| compound | functional | incompressibility [GPa] |
|---|---|---|
| D019 WIr3 | r2SCAN | 382 |